First-principles data

Task: estimate the B3LYP-D4/C-PCM with 12 explicit outer waters result for aqueous [Ga(NH3)2(H2O)4]³⁺ (octahedral, singlet).
Answer: Ga–NH₃ distance (mean) 2.050 Å, mean Ga–O(H2O) bond length 2.031 Å, number of hydrogen bonds accepted from the solute by outer-shell water molecules 11 and count of accepted hydrogen bonds from outer-sphere water 2

Task: estimate the B3LYP-D4/C-PCM with 12 explicit outer waters result for [Ga(NH3)4(H2O)2]³⁺(aq) (octahedral, singlet).
Answer: Ga–NH₃ distance (mean) 2.064 Å, mean Ga–O(H2O) bond length 2.083 Å, number of hydrogen bonds accepted from the solute by outer-shell water molecules 9 and count of accepted hydrogen bonds from outer-sphere water 1